DFT results

With r2SCAN+rVV10, we obtain for CuAs2F8 [C2/m] a DOS effective mass md* of the conduction band of 24 m_0, an electron effective density of states (Nc) at 300 K of 3e+21 cm^-3, an energy distance to the next-lowest conduction band with the same spin orientation of 2.99 eV, a hole effective mass of 9.0 m_0, a hole density-of-states effective mass of 11 m_0 and a VB effective density of states at 300 K of 9.2e+20 cm^-3. Calculations on CuZnF5 [C2/c] with DFT (r2SCAN) yield a DOS effective mass md* of the conduction band of 4.6 m_0, an electron effective density of states (Nc) at 300 K of 2.5e+20 cm^-3, an energy distance to the next-lowest conduction band with the same spin orientation of 0.03 eV, a hole effective mass of 2.2 m_0, a hole density-of-states effective mass of 4.7 m_0 and a VB effective density of states at 300 K of 2.5e+20 cm^-3. With DFT (r2SCAN), we obtain for InY3S6 [Cmc21] a DOS effective mass md* of the conduction band of 2.6 m_0, an electron effective density of states (Nc) at 300 K of 1e+20 cm^-3, an E_CB2 − E_CB1 of 0.00 eV, a hole effective mass of 0.76 m_0, a hole density-of-states effective mass of 1.5 m_0 and a VB effective density of states at 300 K of 4.5e+19 cm^-3. Calculations on Ag2BaSe2 [C2/c] with r2SCAN+rVV10 yield a DOS effective mass md* of the conduction band of 0.30 m_0, an electron effective density of states (Nc) at 300 K of 4e+18 cm^-3, an E_CB2 − E_CB1 of 0.82 eV, a hole effective mass of 1.0 m_0, a hole density-of-states effective mass of 2.1 m_0 and a VB effective density of states at 300 K of 7.4e+19 cm^-3. With DFT (r2SCAN), we obtain for CuZnPdF6 [P-31c] a DOS effective mass md* of the conduction band of 5.6 m_0, an electron effective density of states (Nc) at 300 K of 3.4e+20 cm^-3, an energy distance to the next-lowest conduction band with the same spin orientation of 0.02 eV, an exchange splitting between the conduction band minima of the two spin channels of 0.31 eV, a hole effective mass of 3.0 m_0 and a hole density-of-states effective mass of 2.1 m_0. With r2SCAN+U, we obtain for FeGdO4 [I41/amd] a DOS effective mass md* of the conduction band of 3.5 m_0, an electron effective density of states (Nc) at 300 K of 1.7e+20 cm^-3, an energy distance to the next-lowest conduction band with the same spin orientation of 0.00 eV, an exchange splitting between the conduction band minima of the two spin channels of 1.08 eV, a hole effective mass of 1.2 m_0 and a hole density-of-states effective mass of 0.94 m_0. With r2SCAN+rVV10, we obtain for VSrTlS4 [P21/m] a DOS effective mass md* of the conduction band of 1.7 m_0, an electron effective density of states (Nc) at 300 K of 5.8e+19 cm^-3, an E_CB2 − E_CB1 of 0.14 eV, a hole effective mass of 1.2 m_0, a hole density-of-states effective mass of 2.9 m_0 and a VB effective density of states at 300 K of 1.2e+20 cm^-3. Calculations on LuGdS3 [Cmcm] with DFT (r2SCAN) yield a DOS effective mass md* of the conduction band of 0.39 m_0, an electron effective density of states (Nc) at 300 K of 6e+18 cm^-3, an energy distance to the next-lowest conduction band with the same spin orientation of 0.85 eV, an exchange splitting between the conduction band minima of the two spin channels of 0.18 eV, a hole effective mass of 0.71 m_0 and a hole density-of-states effective mass of 0.69 m_0. Calculations on NbGaBaO5 [C2/c] with DFT (r2SCAN) yield a DOS effective mass md* of the conduction band of 1.4 m_0, an electron effective density of states (Nc) at 300 K of 4.3e+19 cm^-3, an E_CB2 − E_CB1 of 0.18 eV, a hole effective mass of 3.7 m_0, a hole density-of-states effective mass of 6.1 m_0 and a VB effective density of states at 300 K of 3.8e+20 cm^-3. With r2SCAN+rVV10, we obtain for C13H15BrO3 [P21] a DOS effective mass md* of the conduction band of 6.7 m_0, an electron effective density of states (Nc) at 300 K of 4.4e+20 cm^-3, an E_CB2 − E_CB1 of 0.00 eV, a hole effective mass of 9.2 m_0, a hole density-of-states effective mass of 12 m_0 and a VB effective density of states at 300 K of 1e+21 cm^-3. Calculations on C14H10ClN3S [P-1] with r2SCAN+rVV10 yield a DOS effective mass md* of the conduction band of 7.5 m_0, an electron effective density of states (Nc) at 300 K of 5.1e+20 cm^-3, an E_CB2 − E_CB1 of 0.06 eV, a hole effective mass of 23 m_0, a hole density-of-states effective mass of 12 m_0 and a VB effective density of states at 300 K of 1e+21 cm^-3. Calculations on La2WTe6O18 [P3c1] with r2SCAN+rVV10 yield a DOS effective mass md* of the conduction band of 3.3 m_0, an electron effective density of states (Nc) at 300 K of 1.5e+20 cm^-3, an E_CB2 − E_CB1 of 0.00 eV, a hole effective mass of 3.8 m_0, a hole density-of-states effective mass of 4.8 m_0 and a VB effective density of states at 300 K of 2.6e+20 cm^-3. With DFT (r2SCAN), we obtain for Ba3WO6 [R-3] a DOS effective mass md* of the conduction band of 2.3 m_0, an electron effective density of states (Nc) at 300 K of 8.9e+19 cm^-3, an E_CB2 − E_CB1 of 0.22 eV, a hole effective mass of 8.4 m_0, a hole density-of-states effective mass of 15 m_0 and a VB effective density of states at 300 K of 1.5e+21 cm^-3. With r2SCAN+rVV10, we obtain for C8H3NOS2 [P21/c] a DOS effective mass md* of the conduction band of 3.8 m_0, an electron effective density of states (Nc) at 300 K of 1.8e+20 cm^-3, an E_CB2 − E_CB1 of 0.00 eV, a hole effective mass of 2.7 m_0, a hole density-of-states effective mass of 6.6 m_0 and a VB effective density of states at 300 K of 4.3e+20 cm^-3. Calculations on LuNaTe2 [P-3m1] with r2SCAN+rVV10 yield a DOS effective mass md* of the conduction band of 2.5 m_0, an electron effective density of states (Nc) at 300 K of 1e+20 cm^-3, an E_CB2 − E_CB1 of 1.70 eV, a hole effective mass of 0.47 m_0, a hole density-of-states effective mass of 1.1 m_0 and a VB effective density of states at 300 K of 3e+19 cm^-3. Calculations on ScRbCl4 [Pbcn] with r2SCAN+rVV10 yield a DOS effective mass md* of the conduction band of 17 m_0, an electron effective density of states (Nc) at 300 K of 1.8e+21 cm^-3, an E_CB2 − E_CB1 of 0.00 eV, a hole effective mass of 6.1 m_0, a hole density-of-states effective mass of 7.4 m_0 and a VB effective density of states at 300 K of 5e+20 cm^-3. Calculations on SnCaLi2S4 [I-42m] with DFT (r2SCAN) yield a DOS effective mass md* of the conduction band of 0.97 m_0, an electron effective density of states (Nc) at 300 K of 2.4e+19 cm^-3, an E_CB2 − E_CB1 of 1.36 eV, a hole effective mass of 1.2 m_0, a hole density-of-states effective mass of 1.1 m_0 and a VB effective density of states at 300 K of 2.9e+19 cm^-3. With r2SCAN+rVV10, we obtain for C14H12N2O4Pb [P-1] a DOS effective mass md* of the conduction band of 4.9 m_0, an electron effective density of states (Nc) at 300 K of 2.7e+20 cm^-3, an E_CB2 − E_CB1 of 0.01 eV, a hole effective mass of 27 m_0, a hole density-of-states effective mass of 11 m_0 and a VB effective density of states at 300 K of 9.2e+20 cm^-3. Calculations on Na2BaMgP2O8 [P-3m1] with DFT (r2SCAN) yield a DOS effective mass md* of the conduction band of 0.48 m_0, an electron effective density of states (Nc) at 300 K of 8.3e+18 cm^-3, an E_CB2 − E_CB1 of 1.58 eV, a hole effective mass of 4.4 m_0, a hole density-of-states effective mass of 11 m_0 and a VB effective density of states at 300 K of 9.6e+20 cm^-3. Calculations on K3Na3CoBr8 [R-3m] with r2SCAN+U+rVV10 yield a DOS effective mass md* of the conduction band of 16 m_0, an electron effective density of states (Nc) at 300 K of 1.6e+21 cm^-3, an energy distance to the next-lowest conduction band with the same spin orientation of 0.38 eV, a hole effective mass of 4.9 m_0, a hole density-of-states effective mass of 4.9 m_0 and a VB effective density of states at 300 K of 2.7e+20 cm^-3. With DFT (r2SCAN), we obtain for PdMgY2O6 [R-3] a DOS effective mass md* of the conduction band of 7.2 m_0, an electron effective density of states (Nc) at 300 K of 4.8e+20 cm^-3, an E_CB2 − E_CB1 of 0.05 eV, a hole effective mass of 2.0 m_0, a hole density-of-states effective mass of 4.8 m_0 and a VB effective density of states at 300 K of 2.6e+20 cm^-3. With DFT (r2SCAN), we obtain for Bi2Sr6O11 [P1] a DOS effective mass md* of the conduction band of 0.62 m_0, an electron effective density of states (Nc) at 300 K of 1.2e+19 cm^-3, an E_CB2 − E_CB1 of 0.08 eV, a hole effective mass of 4.8 m_0, a hole density-of-states effective mass of 5.3 m_0 and a VB effective density of states at 300 K of 3.1e+20 cm^-3. Calculations on BaIn2CrF8 [P-1] with r2SCAN+U yield a DOS effective mass md* of the conduction band of 0.72 m_0, an electron effective density of states (Nc) at 300 K of 1.5e+19 cm^-3, an energy distance to the next-lowest conduction band with the same spin orientation of 0.86 eV, an exchange splitting between the conduction band minima of the two spin channels of 0.03 eV, a hole effective mass of 16 m_0 and a hole density-of-states effective mass of 7.7 m_0. Calculations on C12H19BO3 [P-1] with r2SCAN+rVV10 yield a DOS effective mass md* of the conduction band of 5.1 m_0, an electron effective density of states (Nc) at 300 K of 2.9e+20 cm^-3, an E_CB2 − E_CB1 of 0.00 eV, a hole effective mass of 18 m_0, a hole density-of-states effective mass of 8.2 m_0 and a VB effective density of states at 300 K of 5.8e+20 cm^-3.